DFT results

Within RPBE//r²SCAN+rVV10, the reaction O-Mn(EtCp)* + H2S → O-Mn(SH)* + EtCpH (co-reactant's ligand exchange; following O-H* + Mn(EtCp)2 → O-Mn(EtCp)* + EtCpH; the grafted Mn is bonded to one O and one OH of the surface) on α-cristobalite SiO2(101) surface with a single-silanol density of 4.9 nm⁻² (lateral cell area of 1.63 nm²) (remark: not checked against measurements) is found to have an E_ads before reaction (negative = bound) of -0.11 eV, a ΔE_rxn from the separated reactants to the separated products of -0.42 eV, an overall reaction energy at the best site found, separated reactants to separated products of -0.49 eV, a reaction energy ΔE, separated reactants → adsorbed products (before desorption) of -0.35 eV and an energy needed to release the adsorbed product into the gas phase of -0.07 eV.